Simulation summary

rhombohedral IrSnSrZn [R3m], (112̄0)-oriented surface, 4.4 Å thick film by DFT-r2SCAN → average nearest-neighbour interatomic distance 2.658 Å, separation of the film's two opposite outermost atomic planes 2.833 Å, minimum distance between any two atoms 2.422 Å